Calculated properties

When the reaction N-H* + MoCl5 → N-MoCl4* + HCl on aminated m-HfO2(001) slab carrying bridge-bonded NH2 (3.8 nm⁻²) and bridge-bonded OH (3.8 nm⁻²) (1.06 nm² cell, gas at 10 Pa) is calculated with transition-state theory on r2SCAN+rVV10 (remark: this method missed its lab check on sticking probabilities; other bonds change too; the adsorbed molecule has a nearly broken bond; the slab has a lower form; with estimated vibrations), the log10 of the site-normalized net reaction rate in s⁻¹ at 150 °C, with competing channels neglected is 1.9, the log10 of the site-normalized net reaction rate in s⁻¹ at 250 °C, with competing channels neglected is 3.9, the log10 of the site-normalized net reaction rate in s⁻¹ at 350 °C, with competing channels neglected is 4.1 and the log10 of the site-normalized net reaction rate in s⁻¹ at 450 °C, with competing channels neglected is 4.0.